* Se₂S (C2): r²SCAN+D3(BJ) me* 0.22 m_0
* Bi₂Sb₂SeSTe₄ (Cm), 2D form, number of layers: 3: LDA (remark: doubtful) EA 5.78 eV
* Ti₂InC (P6₃/mmc), Ag replacing In (Ag_In), 12.5% Ag doping: r2SCAN a-axis lattice constant 3.121 angstrom, c-axis length 14.19 angstrom, average nearest-neighbor distance at the 12-coordinate dopant site 3.069 angstrom, change in cell volume per atom -0.549 %
* Al₂PAs (R3̄m), (112̄0)-oriented surface, 5.5 Å thick film: r2SCAN (remark: doubtful: it includes the strain energy of another functional's geometry) surface energy per unit area 1.06 J m⁻²
* α-Ga₂O₃, (0001)-oriented surface, 11.2 Å thick film: PBEsol computed Eg 2.84 eV; vs measured: bulk Ga2O3 (α, corundum, R-3c): band gap 5.1 eV
* In₄Se₃S (C2/m): PET-OMAD-S+D3(BJ) (machine-learned potential) formation energy -0.46 eV atom⁻¹
* InGaAl₂N₄ (Cm), (010)-oriented surface, 6.5 Å thick film: PBE mean NN distance 1.885 angstrom, distance between the top and bottom atomic planes of the slab 5.101 angstrom, shortest interatomic distance d_min 1.800 angstrom
* kesterite-type Cu₂ZnGeTe₄, Co replacing Cu (Co_Cu) (site 1 of 2), biaxial ε∥ = +0.8% on (001), 25% Co: PBEsol (remark: doubtful: the moment doesn't fit the electron count, so bands are partly filled on this k-mesh) net spin magnetic moment per cell 1.773 μ_B, maximum site-projected spin moment 1.404 μ_B
* InP (P4/nmm): PBE+D3(BJ) formation energy 0.11 eV atom⁻¹; vs measured: InP (F-43m): formation enthalpy -88.7 kJ/mol (298 K)
* AuBr (P42/ncm), sheet, 2 layers: r²SCAN+D3(BJ) mean spacing of neighbouring layers 6.314 angstrom
* InGaSSe, 2D form: PBEsol (remark: doubtful) EA 3.98 eV
* β-Si₃N₄, (0001)-oriented surface, 5.8 Å thick film: r²SCAN+D3(BJ) ionisation energy 6.36 eV